First-principles data

Calculations on TiAlTa₂O₈ in P2 with MACE-MPA-0 (machine-learned potential) (remark: without LO-TO splitting) yield a highest Γ-point phonon frequency of 726 1/cm.
With PET-OMat-S (machine-learned potential), we obtain for SrCd₂Au₂Al₂ in R3̄m a bulk elastic modulus of 56 GPa.